Simulation summary

compound & case & functional & basal-plane static dielectric constant at fixed strain & static relative permittivity ε_r along c at constant strain \\
\hline
wurtzite Al0.67Sc0.33N with 8.33% of the anions replaced by As & cell and ions relaxed to zero stress, single Al32Sc16N44As4 SQS cell & r²SCAN & 10.81 & 14.03 \\